Relaxed structures from a DFT study of Be on Ga's site next to a vacancy of Ga in GaN (P63mc)

They can include metastable forms and reference structures, such as a clean host or a free molecule. Learned potentials proposed many of the starting structures, and made any amorphous part.

A periodic cell (BeGa76N78, charge -2, net moment 2 μB), relaxed in HSE06:
155
Lattice="11.1438 -2.7574 5.1846 -1.592 -8.2721 10.3692 6.3679 -5.5148 -10.3692" pbc="T T T"
N 7.958 -6.437 -8.413
Ga 6.368 -7.351 -7.781
N 6.37 -7.356 -5.826
N 9.561 -7.347 -5.829
N 12.757 -7.347 -5.819
N 4.777 -4.596 -5.843
Ga 6.359 -9.187 -5.176
Ga 4.777 -6.427 -5.194
Ga 7.963 -6.425 -5.195
Ga 11.159 -6.434 -5.186
N 4.766 -6.431 -3.253
N 7.969 -6.434 -3.253
N 6.351 -9.192 -3.219
N 9.552 -9.184 -3.245
N 12.732 -9.191 -3.231
N 15.918 -9.197 -3.229
N 11.148 -6.433 -3.229
N 3.184 -3.672 -3.232
N 6.366 -3.684 -3.226
Ga 4.783 -10.138 -2.567
Ga 7.944 -10.099 -2.633
Ga 11.138 -10.105 -2.591
Ga 14.33 -10.108 -2.597
Ga 9.546 -7.346 -2.594
Ga 12.744 -7.349 -2.594
Ga 15.956 -7.332 -2.635
Ga 4.775 -4.605 -2.58
Ga 7.957 -4.607 -2.58
Ga 6.366 -7.34 -2.545
N 4.546 -10.413 -0.671
N 8.173 -10.232 -0.721
N 6.373 -7.226 -0.691
N 6.258 -12.824 -0.598
N 11.151 -10.103 -0.634
N 14.327 -10.113 -0.643
N 3.196 -7.374 -0.637
N 9.56 -7.339 -0.64
N 12.738 -7.35 -0.636
N 4.752 -4.573 -0.631
N 7.981 -4.571 -0.63
N 11.148 -4.585 -0.633
N 3.163 -1.819 -0.632
Be 4.763 -12.008 0.03
Ga 7.867 -11.982 0.031
Ga 14.322 -11.951 0.001
Ga 11.123 -11.947 -0.001
Ga 3.205 -9.215 0.016
Ga 9.572 -9.15 0.031
Ga 12.745 -9.189 0.004
Ga 4.82 -6.465 -0.009
Ga 7.919 -6.454 -0.007
Ga 11.143 -6.424 0.002
Ga 14.337 -6.433 -0.006
Ga 3.176 -3.663 0.002
Ga 6.366 -3.686 -0.01
Ga 1.561 -0.874 -0.002
N 4.771 -11.967 1.841
N 9.559 -14.708 1.954
N 7.959 -11.959 1.966
N 14.333 -11.955 1.951
N 11.143 -11.949 1.954
N 3.181 -9.192 1.959
N 9.562 -9.187 1.966
N 12.741 -9.194 1.958
N 1.598 -6.435 1.956
N 4.775 -6.429 1.955
N 7.965 -6.425 1.958
N 11.146 -6.432 1.957
N 3.181 -3.673 1.96
N 6.37 -3.673 1.952
N 9.557 -3.662 1.964
N 6.374 -9.208 2.082
Ga 4.818 -10.14 2.51
Ga 6.368 -7.404 2.547
Ga 9.544 -12.866 2.591
Ga 12.74 -12.867 2.597
Ga 6.327 -12.845 2.556
Ga 7.926 -10.097 2.574
Ga 11.145 -10.11 2.598
Ga 14.341 -10.118 2.595
Ga 3.202 -7.361 2.588
Ga 12.739 -7.353 2.593
Ga 9.542 -7.347 2.595
Ga 1.593 -4.597 2.593
Ga 4.781 -4.603 2.583
Ga 7.964 -4.596 2.59
Ga 11.142 -4.591 2.597
Ga 3.182 -1.83 2.586
Ga 6.379 -1.838 2.594
N 6.36 -12.865 4.53
N 9.552 -12.872 4.547
N 12.725 -12.866 4.547
N 1.586 -10.106 4.549
N 4.757 -10.129 4.539
N 3.183 -7.351 4.55
N 12.735 -7.358 4.548
N 4.779 -4.589 4.544
N 7.972 -4.582 4.55
N 11.142 -4.604 4.548
N 14.407 -15.59 4.583
N 7.983 -10.123 4.564
N 11.153 -10.11 4.552
N 9.552 -7.353 4.552
N 6.368 -7.331 4.555
N 1.589 -4.594 4.552
Ga 6.361 -9.195 5.121
Ga 12.794 -14.708 5.18
Ga 7.953 -11.952 5.178
Ga 11.144 -11.953 5.185
Ga 4.772 -11.947 5.181
Ga 3.193 -9.199 5.176
Ga 9.553 -9.195 5.184
Ga 12.757 -9.203 5.184
Ga 1.589 -6.44 5.186
Ga 4.781 -6.433 5.181
Ga 7.955 -6.427 5.178
Ga 11.143 -6.435 5.184
Ga 3.189 -3.67 5.173
Ga 6.377 -3.672 5.18
Ga 9.571 -3.639 5.182
N 12.735 -14.705 7.14
N 7.957 -11.955 7.138
N 11.142 -11.95 7.14
N 3.179 -9.188 7.141
N 6.362 -9.192 7.115
N 9.555 -9.19 7.142
N 1.573 -6.438 7.137
N 4.763 -6.43 7.146
N 7.956 -6.433 7.14
N 11.144 -6.437 7.139
Ga 9.55 -12.865 7.779
Ga 12.744 -12.868 7.775
Ga 1.586 -10.104 7.782
Ga 4.777 -10.112 7.767
Ga 7.95 -10.11 7.759
Ga 11.148 -10.111 7.771
Ga 6.36 -7.359 7.765
Ga 9.549 -7.351 7.773
Ga -0.032 -7.336 7.83
Ga 3.166 -7.349 7.783
N 4.774 -10.105 9.729
N 7.96 -10.099 9.716
N 11.145 -10.109 9.721
N 6.356 -7.351 9.728
N 3.155 -7.35 9.739
N 9.549 -7.348 9.725
Ga 7.96 -11.933 10.378
Ga 11.146 -11.94 10.38
Ga 3.177 -9.192 10.367
Ga 6.369 -9.192 10.373
Ga 9.551 -9.191 10.358
N 11.14 -11.936 12.334
N 6.38 -9.192 12.329
N 9.552 -9.197 12.289
Ga 7.988 -10.095 13.012

A periodic cell (BeGa76N78, charge -1, net moment 3 μB), relaxed in HSE06:
155
Lattice="11.1438 -2.7574 5.1846 -1.592 -8.2721 10.3692 6.3679 -5.5148 -10.3692" pbc="T T T"
N 7.954 -6.433 -8.418
Ga 6.364 -7.35 -7.776
N 12.73 -7.363 -5.846
N 6.372 -7.343 -5.821
N 9.55 -7.349 -5.824
N 4.773 -4.589 -5.836
Ga 6.373 -9.18 -5.185
Ga 4.777 -6.422 -5.177
Ga 7.961 -6.425 -5.176
Ga 11.147 -6.436 -5.193
N 6.368 -3.685 -3.264
N 6.372 -9.19 -3.229
N 9.555 -9.189 -3.234
N 12.734 -9.194 -3.231
N 15.915 -9.195 -3.236
N 4.783 -6.419 -3.223
N 7.959 -6.424 -3.222
N 11.143 -6.434 -3.234
N 3.195 -3.679 -3.224
Ga 4.776 -10.099 -2.586
Ga 7.966 -10.109 -2.593
Ga 11.144 -10.119 -2.583
Ga 14.324 -10.121 -2.583
Ga 12.734 -7.356 -2.594
Ga 15.912 -7.355 -2.602
Ga 6.369 -7.348 -2.588
Ga 9.547 -7.349 -2.59
Ga 4.804 -4.579 -2.543
Ga 7.928 -4.582 -2.542
N 6.371 -12.866 -0.637
N 4.776 -10.109 -0.634
N 7.96 -10.116 -0.638
N 11.128 -10.099 -0.632
N 14.343 -10.095 -0.632
N 6.366 -7.362 -0.638
N 12.734 -7.35 -0.638
N 3.196 -7.339 -0.635
N 9.533 -7.338 -0.635
N 4.858 -4.558 -0.601
N 7.849 -4.554 -0.598
N 11.116 -4.594 -0.633
N 3.168 -1.837 -0.64
Ga 7.976 -11.958 -0.002
Ga 11.175 -11.978 -0.007
Ga 14.301 -11.967 -0.006
Ga 4.781 -11.946 0.001
Ga 3.189 -9.177 0.001
Ga 6.371 -9.19 0
Ga 9.546 -9.181 0
Ga 12.734 -9.2 -0.006
Ga 4.798 -6.395 -0.003
Ga 7.93 -6.393 -0.004
Ga 11.136 -6.437 -0.002
Ga 14.329 -6.436 0.007
Ga 3.241 -3.68 -0.006
Be 6.355 -3.741 0.02
Ga 9.462 -3.717 0.016
Ga 1.588 -0.923 -0.003
N 6.364 -3.697 1.842
N 9.544 -14.703 1.953
N 4.774 -11.949 1.953
N 7.963 -11.95 1.954
N 11.136 -11.937 1.958
N 14.338 -11.934 1.96
N 3.179 -9.192 1.955
N 6.367 -9.196 1.955
N 9.546 -9.186 1.958
N 12.738 -9.188 1.953
N 1.591 -6.433 1.955
N 4.775 -6.442 1.955
N 7.957 -6.437 1.955
N 11.148 -6.437 1.953
N 3.185 -3.675 1.954
N 9.547 -3.685 1.959
Ga 6.329 -1.907 2.532
Ga 6.369 -12.868 2.586
Ga 9.558 -12.87 2.592
Ga 12.736 -12.817 2.583
Ga 4.773 -10.109 2.591
Ga 7.958 -10.111 2.595
Ga 11.142 -10.101 2.587
Ga 14.338 -10.095 2.593
Ga 6.368 -7.354 2.591
Ga 12.746 -7.351 2.595
Ga 3.187 -7.35 2.59
Ga 9.547 -7.345 2.589
Ga 1.599 -4.592 2.589
Ga 4.803 -4.587 2.55
Ga 7.919 -4.583 2.559
Ga 11.141 -4.601 2.588
Ga 3.178 -1.841 2.588
N 6.368 -12.867 4.535
N 9.551 -12.866 4.549
N 1.581 -10.11 4.547
N 4.772 -10.109 4.541
N 11.148 -10.104 4.545
N 3.188 -7.355 4.545
N 6.37 -7.359 4.546
N 9.559 -7.347 4.543
N 12.755 -7.346 4.55
N 1.596 -4.593 4.547
N 4.78 -4.596 4.528
N 7.952 -4.596 4.531
N 11.14 -4.596 4.543
N 14.337 -15.63 4.55
N 12.737 -12.852 4.552
N 7.957 -10.11 4.553
Ga 12.729 -14.706 5.161
Ga 4.774 -11.951 5.175
Ga 7.952 -11.954 5.187
Ga 11.14 -11.942 5.187
Ga 3.18 -9.194 5.188
Ga 6.358 -9.191 5.194
Ga 9.555 -9.184 5.176
Ga 12.745 -9.184 5.182
Ga 1.605 -6.431 5.186
Ga 4.782 -6.431 5.183
Ga 7.959 -6.432 5.183
Ga 11.158 -6.434 5.183
Ga 3.194 -3.677 5.177
Ga 6.366 -3.682 5.181
Ga 9.542 -3.687 5.178
N 12.73 -14.706 7.124
N 7.942 -11.957 7.138
N 11.134 -11.946 7.144
N 3.189 -9.198 7.139
N 9.553 -9.185 7.127
N 1.6 -6.436 7.141
N 4.777 -6.437 7.132
N 7.96 -6.439 7.131
N 11.147 -6.432 7.139
N 6.352 -9.199 7.155
Ga 7.948 -10.105 7.737
Ga 9.535 -12.866 7.78
Ga 12.729 -12.87 7.774
Ga 1.595 -10.111 7.779
Ga 4.78 -10.143 7.801
Ga 11.14 -10.105 7.776
Ga 0.013 -7.354 7.779
Ga 3.198 -7.362 7.779
Ga 6.367 -7.363 7.837
Ga 9.549 -7.347 7.774
N 4.551 -10.407 9.704
N 8.164 -10.224 9.655
N 11.155 -10.105 9.733
N 3.193 -7.374 9.734
N 6.375 -7.279 9.722
N 9.562 -7.338 9.731
Ga 11.124 -11.948 10.367
Ga 3.193 -9.215 10.373
Ga 9.581 -9.151 10.386
N 11.14 -11.948 12.322
N 9.563 -9.183 12.328
N 6.368 -9.189 12.568
Ga 8 -10.134 12.96

A periodic cell (BeGa76N78), relaxed in HSE06:
155
Lattice="11.1438 -2.7574 5.1846 -1.592 -8.2721 10.3692 6.3679 -5.5148 -10.3692" pbc="T T T"
N 7.959 -6.433 -8.416
Ga 6.365 -7.354 -7.782
N 6.364 -7.356 -5.826
N 9.553 -7.359 -5.825
N 12.736 -7.35 -5.813
N 4.763 -4.588 -5.824
Ga 6.374 -9.199 -5.187
Ga 4.773 -6.427 -5.187
Ga 7.959 -6.442 -5.197
Ga 11.141 -6.432 -5.178
N 6.372 -9.19 -3.231
N 9.555 -9.187 -3.227
N 12.739 -9.193 -3.227
N 15.92 -9.191 -3.24
N 4.779 -6.433 -3.23
N 7.964 -6.441 -3.243
N 11.147 -6.426 -3.226
N 3.185 -3.677 -3.232
N 6.366 -3.672 -3.244
Ga 4.785 -10.109 -2.592
Ga 7.963 -10.114 -2.595
Ga 11.146 -10.109 -2.593
Ga 14.333 -10.115 -2.594
Ga 6.371 -7.353 -2.597
Ga 12.739 -7.352 -2.587
Ga 9.561 -7.347 -2.595
Ga 15.913 -7.35 -2.593
Ga 4.772 -4.59 -2.602
Ga 7.961 -4.597 -2.648
N 6.37 -12.869 -0.651
N 7.746 -4.713 -0.719
N 11.507 -4.642 -0.658
N 3.177 -1.836 -0.658
N 4.775 -10.11 -0.637
N 7.966 -10.102 -0.637
N 11.147 -10.107 -0.638
N 14.338 -10.125 -0.64
N 3.185 -7.355 -0.636
N 6.368 -7.359 -0.638
N 12.75 -7.372 -0.638
N 9.575 -7.334 -0.635
N 4.764 -4.595 -0.641
Ga 4.785 -11.95 -0.001
Ga 14.343 -11.965 -0.002
Ga 7.957 -11.946 -0.009
Ga 11.137 -11.94 -0.001
Ga 3.18 -9.194 0.009
Ga 6.367 -9.201 0.003
Ga 9.562 -9.185 0
Ga 12.749 -9.2 -0.002
Ga 7.975 -6.485 0.023
Ga 4.773 -6.435 0
Ga 11.18 -6.424 0.012
Ga 14.309 -6.385 -0.007
Ga 3.168 -3.669 -0.009
Ga 6.318 -3.641 0.024
Ga 1.594 -0.915 -0.005
N 9.549 -14.708 1.949
N 3.178 -3.678 1.949
N 4.776 -11.951 1.954
N 14.333 -11.953 1.953
N 7.958 -11.948 1.95
N 11.141 -11.948 1.952
N 3.175 -9.194 1.96
N 6.365 -9.196 1.957
N 9.551 -9.187 1.954
N 12.741 -9.198 1.952
N 1.586 -6.442 1.962
N 4.777 -6.434 1.953
N 7.96 -6.443 1.96
N 11.148 -6.442 1.957
N 6.358 -3.671 1.962
N 9.554 -3.676 2.206
Ga 11.235 -4.597 2.543
Ga 6.367 -12.867 2.592
Ga 9.548 -12.868 2.588
Ga 12.735 -12.855 2.593
Ga 4.764 -10.111 2.593
Ga 7.961 -10.112 2.595
Ga 11.146 -10.107 2.588
Ga 14.332 -10.114 2.593
Ga 3.181 -7.356 2.596
Ga 6.359 -7.362 2.596
Ga 9.562 -7.351 2.602
Ga 12.747 -7.361 2.589
Ga 1.587 -4.605 2.595
Ga 4.759 -4.599 2.597
Ga 7.914 -4.624 2.605
Ga 3.181 -1.841 2.591
Ga 6.36 -1.832 2.609
N 9.552 -12.87 4.542
N 12.738 -12.867 4.539
N 4.758 -10.106 4.543
N 11.147 -10.11 4.535
N 3.193 -7.351 4.545
N 6.369 -7.353 4.546
N 12.733 -7.36 4.545
N 1.59 -4.614 4.549
N 4.776 -4.595 4.548
N 11.154 -4.594 4.527
N 14.324 -15.613 4.557
N 6.369 -12.867 4.553
N 1.516 -10.059 4.584
N 7.959 -10.113 4.555
N 9.553 -7.355 4.551
N 7.953 -4.602 4.556
Ga 12.731 -14.694 5.202
Ga 7.967 -11.954 5.183
Ga 4.763 -11.943 5.17
Ga 11.148 -11.945 5.177
Ga 3.138 -9.191 5.179
Ga 6.352 -9.193 5.174
Ga 9.563 -9.196 5.186
Ga 12.732 -9.197 5.194
Ga 1.575 -6.478 5.181
Ga 4.772 -6.437 5.186
Ga 7.961 -6.444 5.193
Ga 11.145 -6.431 5.178
Ga 3.177 -3.686 5.186
Ga 6.362 -3.675 5.193
Ga 9.558 -3.678 5.172
N 11.152 -11.944 7.107
N 3.189 -9.187 7.138
N 6.364 -9.193 7.127
N 9.57 -9.203 7.138
N 1.597 -6.431 7.14
N 4.78 -6.432 7.14
N 7.966 -6.443 7.145
N 11.144 -6.435 7.135
N 12.732 -14.694 7.15
N 7.976 -11.958 7.167
Ga 1.571 -10.092 7.731
Ga 7.965 -10.11 7.728
Ga 0.013 -7.391 7.745
Ga 9.591 -12.853 7.799
Ga 12.714 -12.851 7.828
Ga 4.77 -10.107 7.765
Ga 11.152 -10.144 7.83
Ga 3.184 -7.352 7.771
Ga 6.368 -7.355 7.774
Ga 9.561 -7.367 7.78
N 4.766 -10.104 9.728
N 7.958 -9.875 9.657
N 9.565 -7.382 9.735
N 3.184 -7.348 9.729
N 6.363 -7.344 9.731
N 11.165 -10.227 9.773
Be 11.21 -11.924 10.395
Ga 3.163 -9.184 10.36
Ga 6.318 -9.169 10.393
Ga 9.642 -9.243 10.391
N 11.163 -11.94 12.212
N 6.357 -9.187 12.329
N 9.561 -9.191 12.331
Ga 7.963 -10.052 12.975

A periodic cell (BeGa76N78, charge +2, net moment 2 μB), relaxed in HSE06:
155
Lattice="11.1438 -2.7574 5.1846 -1.592 -8.2721 10.3692 6.3679 -5.5148 -10.3692" pbc="T T T"
N 7.965 -6.427 -8.417
Ga 6.379 -7.339 -7.776
N 12.733 -7.365 -5.841
N 6.395 -7.307 -5.822
N 9.559 -7.346 -5.818
N 4.755 -4.607 -5.843
Ga 6.49 -9.12 -5.168
Ga 4.787 -6.425 -5.18
Ga 7.981 -6.403 -5.176
Ga 11.151 -6.44 -5.184
N 6.354 -3.706 -3.277
N 6.391 -9.184 -3.217
N 9.568 -9.193 -3.227
N 12.739 -9.198 -3.227
N 15.913 -9.207 -3.232
N 4.777 -6.434 -3.23
N 7.966 -6.418 -3.219
N 11.144 -6.426 -3.226
N 3.192 -3.683 -3.227
Ga 4.804 -10.094 -2.559
Ga 7.978 -10.11 -2.589
Ga 11.154 -10.114 -2.608
Ga 14.325 -10.123 -2.6
Ga 12.739 -7.353 -2.6
Ga 15.908 -7.361 -2.607
Ga 6.373 -7.342 -2.588
Ga 9.551 -7.345 -2.599
Ga 7.913 -4.584 -2.559
Ga 4.792 -4.592 -2.546
N 6.358 -12.875 -0.648
N 14.315 -10.158 -0.638
N 4.774 -10.114 -0.627
N 7.97 -10.122 -0.631
N 11.147 -10.108 -0.64
N 6.355 -7.367 -0.639
N 12.74 -7.371 -0.642
N 3.192 -7.342 -0.634
N 9.538 -7.326 -0.638
N 4.863 -4.558 -0.605
N 7.839 -4.553 -0.608
N 11.113 -4.584 -0.635
N 3.169 -1.839 -0.642
Ga 4.769 -11.955 0.003
Ga 7.913 -11.961 0.002
Ga 3.185 -9.175 0.006
Ga 6.365 -9.194 0.007
Ga 12.753 -9.201 0.017
Ga 9.519 -9.142 0.005
Ga 11.162 -6.471 0.003
Ga 4.789 -6.392 0.001
Ga 7.902 -6.432 -0.001
Ga 14.329 -6.435 0.007
Ga 3.242 -3.685 -0.005
Be 6.336 -3.736 0.027
Ga 1.591 -0.929 0.005
Ga 14.517 -11.935 0.052
Ga 10.821 -11.781 0.127
Ga 9.468 -4.029 0.11
N 6.363 -3.695 1.839
N 4.771 -11.963 1.944
N 7.972 -11.955 1.948
N 3.166 -9.191 1.949
N 9.549 -14.706 1.957
N 11.137 -11.941 1.966
N 14.342 -11.949 1.958
N 6.366 -9.201 1.958
N 9.556 -9.188 1.952
N 12.74 -9.195 1.959
N 1.58 -6.433 1.964
N 4.768 -6.443 1.956
N 7.959 -6.434 1.952
N 11.15 -6.435 1.951
N 3.195 -3.674 1.952
N 9.55 -3.683 1.955
Ga 4.801 -4.59 2.55
Ga 6.366 -12.868 2.59
Ga 9.531 -12.897 2.629
Ga 12.747 -12.822 2.607
Ga 4.754 -10.122 2.563
Ga 7.962 -10.115 2.586
Ga 11.15 -10.071 2.625
Ga 14.34 -10.089 2.609
Ga 3.179 -7.353 2.588
Ga 6.359 -7.354 2.579
Ga 9.551 -7.341 2.592
Ga 12.752 -7.349 2.602
Ga 1.617 -4.589 2.589
Ga 7.894 -4.588 2.58
Ga 11.164 -4.608 2.61
Ga 6.318 -1.918 2.551
Ga 3.176 -1.846 2.594
N 14.332 -15.636 4.541
N 6.377 -12.85 4.54
N 12.732 -12.852 4.547
N 1.557 -10.11 4.543
N 4.733 -10.132 4.503
N 7.964 -10.109 4.543
N 3.174 -7.36 4.55
N 6.367 -7.357 4.54
N 12.761 -7.351 4.548
N 9.567 -7.346 4.544
N 1.643 -4.592 4.546
N 4.798 -4.601 4.534
N 7.959 -4.599 4.536
N 11.143 -4.595 4.545
N 9.549 -12.862 4.568
N 11.145 -10.103 4.561
Ga 6.321 -9.219 5.084
Ga 12.729 -14.709 5.167
Ga 4.76 -11.964 5.16
Ga 7.951 -11.943 5.19
Ga 11.14 -11.94 5.199
Ga 3.163 -9.203 5.172
Ga 9.553 -9.176 5.173
Ga 12.748 -9.18 5.195
Ga 1.599 -6.424 5.179
Ga 4.772 -6.433 5.158
Ga 7.969 -6.436 5.158
Ga 11.173 -6.432 5.179
Ga 3.224 -3.673 5.177
Ga 6.374 -3.682 5.182
Ga 9.549 -3.69 5.184
N 6.276 -9.246 7.02
N 12.729 -14.706 7.121
N 11.127 -11.942 7.15
N 3.169 -9.203 7.127
N 9.533 -9.172 7.149
N 7.966 -6.457 7.14
N 1.599 -6.435 7.138
N 11.174 -6.417 7.128
N 7.936 -11.924 7.185
N 4.792 -6.454 7.164
Ga 7.884 -10.061 7.608
Ga 6.373 -7.443 7.594
Ga 9.538 -12.86 7.77
Ga 12.724 -12.872 7.773
Ga 4.736 -10.172 7.759
Ga 1.586 -10.121 7.778
Ga 11.132 -10.105 7.773
Ga 0.015 -7.361 7.775
Ga 3.183 -7.378 7.753
Ga 9.605 -7.319 7.763
N 7.772 -9.087 9.47
N 7.153 -8.018 9.47
N 4.559 -10.403 9.684
N 11.095 -10.097 9.734
N 3.189 -7.394 9.722
N 9.722 -7.252 9.726
Ga 11.126 -11.938 10.381
Ga 3.183 -9.248 10.387
Ga 9.654 -9.031 10.417
N 11.136 -11.947 12.323
N 9.557 -9.177 12.323
N 6.362 -9.193 12.568
Ga 8.002 -10.13 12.967

A periodic cell (BeGa76N78, charge +1, net moment 1 μB), relaxed in HSE06:
155
Lattice="11.1438 -2.7574 5.1846 -1.592 -8.2721 10.3692 6.3679 -5.5148 -10.3692" pbc="T T T"
N 7.97 -6.429 -8.413
Ga 6.381 -7.338 -7.776
N 12.726 -7.369 -5.836
N 6.396 -7.306 -5.82
N 9.557 -7.347 -5.813
N 4.755 -4.609 -5.844
Ga 6.49 -9.12 -5.163
Ga 4.784 -6.429 -5.178
Ga 7.983 -6.403 -5.175
Ga 11.162 -6.446 -5.189
N 6.353 -3.707 -3.278
N 6.394 -9.183 -3.213
N 9.57 -9.195 -3.223
N 12.74 -9.201 -3.223
N 15.915 -9.209 -3.232
N 4.775 -6.436 -3.228
N 7.966 -6.418 -3.217
N 11.142 -6.424 -3.222
N 3.194 -3.682 -3.227
Ga 4.795 -10.099 -2.562
Ga 7.977 -10.112 -2.586
Ga 11.157 -10.117 -2.604
Ga 14.327 -10.123 -2.6
Ga 12.742 -7.352 -2.607
Ga 15.905 -7.36 -2.614
Ga 6.371 -7.342 -2.586
Ga 9.553 -7.346 -2.597
Ga 7.915 -4.582 -2.556
Ga 4.792 -4.595 -2.543
N 6.362 -12.876 -0.645
N 14.316 -10.161 -0.637
N 4.776 -10.114 -0.626
N 7.972 -10.123 -0.628
N 11.149 -10.117 -0.636
N 6.356 -7.367 -0.636
N 12.739 -7.371 -0.642
N 3.194 -7.341 -0.631
N 9.539 -7.329 -0.635
N 4.863 -4.561 -0.604
N 7.842 -4.555 -0.608
N 11.108 -4.58 -0.633
N 3.174 -1.838 -0.639
Ga 4.76 -11.963 -0.006
Ga 7.917 -11.965 0.004
Ga 6.363 -9.196 0.006
Ga 12.754 -9.203 0.018
Ga 9.524 -9.147 0.008
Ga 11.162 -6.466 0.005
Ga 4.788 -6.393 0.004
Ga 7.904 -6.43 0.002
Ga 14.329 -6.436 0.006
Ga 3.246 -3.683 -0.002
Be 6.338 -3.73 0.037
Ga 1.596 -0.929 0.008
Ga 14.513 -11.945 0.061
Ga 10.83 -11.793 0.142
Ga 9.462 -4.017 0.124
N 6.365 -3.69 1.839
N 4.774 -11.963 1.944
N 3.168 -9.189 1.949
N 9.553 -14.708 1.963
N 7.973 -11.954 1.951
N 14.339 -11.951 1.962
N 11.139 -11.938 1.977
N 6.368 -9.2 1.959
N 9.561 -9.188 1.956
N 12.741 -9.192 1.96
N 1.581 -6.432 1.966
N 4.77 -6.438 1.959
N 7.961 -6.434 1.954
N 11.153 -6.431 1.953
N 3.196 -3.674 1.954
N 9.553 -3.682 1.964
Ga 6.415 -1.863 2.51
Ga 6.368 -12.868 2.589
Ga 9.541 -12.902 2.629
Ga 12.745 -12.933 2.571
Ga 4.754 -10.123 2.559
Ga 7.966 -10.115 2.584
Ga 11.158 -10.085 2.627
Ga 14.335 -10.105 2.61
Ga 3.182 -7.353 2.588
Ga 6.361 -7.35 2.578
Ga 9.554 -7.339 2.59
Ga 12.753 -7.349 2.603
Ga 1.62 -4.588 2.591
Ga 4.813 -4.575 2.551
Ga 7.894 -4.577 2.578
Ga 11.156 -4.595 2.613
Ga 3.193 -1.844 2.597
N 14.337 -15.639 4.537
N 6.378 -12.85 4.541
N 12.732 -12.847 4.546
N 1.556 -10.11 4.541
N 4.733 -10.133 4.501
N 7.966 -10.109 4.542
N 6.368 -7.357 4.54
N 9.569 -7.344 4.544
N 12.763 -7.35 4.55
N 1.644 -4.592 4.549
N 4.798 -4.603 4.538
N 7.96 -4.598 4.537
N 11.147 -4.595 4.549
N 9.549 -12.863 4.571
N 11.147 -10.1 4.564
N 3.173 -7.36 4.551
Ga 12.728 -14.71 5.134
Ga 6.322 -9.22 5.081
Ga 4.759 -11.966 5.158
Ga 7.956 -11.944 5.189
Ga 11.151 -11.946 5.192
Ga 14.319 -11.939 5.183
Ga 3.162 -9.204 5.171
Ga 9.556 -9.175 5.171
Ga 12.75 -9.181 5.195
Ga 1.596 -6.425 5.183
Ga 4.773 -6.432 5.158
Ga 7.972 -6.43 5.155
Ga 11.174 -6.43 5.18
Ga 3.227 -3.673 5.179
Ga 6.375 -3.67 5.177
Ga 9.55 -3.677 5.176
N 6.276 -9.247 7.014
N 12.73 -14.706 7.115
N 3.17 -9.204 7.126
N 9.537 -9.17 7.144
N 7.969 -6.456 7.135
N 1.598 -6.438 7.141
N 11.177 -6.418 7.129
N 7.936 -11.921 7.184
N 11.126 -11.941 7.151
N 4.794 -6.457 7.164
Ga 7.886 -10.057 7.608
Ga 6.377 -7.444 7.593
Ga 9.538 -12.859 7.771
Ga 12.725 -12.875 7.765
Ga 4.738 -10.172 7.763
Ga 1.586 -10.119 7.782
Ga 11.132 -10.105 7.773
Ga 0 -7.358 7.777
Ga 3.183 -7.38 7.757
Ga 9.606 -7.319 7.767
N 7.788 -9.076 9.446
N 7.171 -8.01 9.446
N 4.557 -10.409 9.681
N 11.093 -10.095 9.735
N 3.194 -7.396 9.723
N 9.727 -7.249 9.727
Ga 11.124 -11.937 10.382
Ga 3.198 -9.251 10.4
Ga 9.644 -9.03 10.425
N 11.139 -11.947 12.324
N 9.556 -9.179 12.326
N 6.362 -9.19 12.368
Ga 7.906 -10.074 12.927
